Calculated properties

We ran ωB97M-V//ωB97X-D3(BJ) on the gas-phase dissociative ionization e⁻ + Ti(C5Me5)(OMe) → Ti(C5Me5)⁺ + OCH3 + 2 e⁻ (remark: not checked against measurements) and found that its thermochemical threshold energy at 0 K is 10.05 eV. We ran B2GP-PLYP-D3(BJ)//ωB97X-D3(BJ) on the gas-phase dissociative ionization e⁻ + InBr3(NHMe2) → InBr2(NHMe2) + Br⁺ + 2 e⁻ (remark: not checked against measurements) and found that its thermochemical threshold energy at 0 K is 15.21 eV. When the gas-phase dissociative electron attachment e⁻ + AlCl2(Me-amd) → AlCl2⁻ + Me-amd (Me-amd: N,N'-dimethylacetamidinato) is calculated with B2GP-PLYP-D3(BJ)//ωB97X-D3(BJ) (remark: not checked against measurements), the thermochemical threshold energy at 0 K is 3.20 eV. We ran r2SCAN-D4//ωB97X-D3(BJ) on the gas-phase dissociative ionization e⁻ + SiMe3(NHSiMe3) → SiMe3⁺ + NHSiMe3 + 2 e⁻ (remark: not checked against measurements) and found that its thermochemical threshold energy at 0 K is 10.92 eV. When the gas-phase DEA reaction Ni(O)H + e⁻ → NiO⁻ + H is calculated with B2GP-PLYP-D3(BJ)//ωB97X-D3(BJ) (remark: not checked against measurements; a ground state's spin is unsure), the thermochemical threshold energy at 0 K is 0.42 eV. We ran B2GP-PLYP-D3(BJ)//ωB97X-D3(BJ) on the gas-phase ion-pair formation e⁻ + GaMe2F → GaMeF⁺ + CH3⁻ + e⁻ (remark: not checked against measurements) and found that its thermochemical threshold energy at 0 K is 10.47 eV. When the gas-phase dissociative electron attachment e⁻ + La(iPr-fmd) → La + iPr-fmd⁻ (iPr-fmd: N,N'-diisopropylformamidinato) is calculated with B2GP-PLYP-D3(BJ)//ωB97X-D3(BJ) (remark: not checked against measurements; a ground state's spin is unsure; spin-contaminated; an atom's spin-orbit lowering may be too small), the thermochemical threshold energy at 0 K is 2.67 eV. We ran ωB97M-V//ωB97X-D3(BJ) on the gas-phase dissociative ionization e⁻ + (SiMeCl2)2 → CH3SiCl2SiCl2CH2 + H⁺ + 2 e⁻ (parent molecule: 1,1,2,2-tetrachloro-1,2-dimethyldisilane) (remark: not checked against measurements) and found that its thermochemical threshold energy at 0 K is 17.80 eV.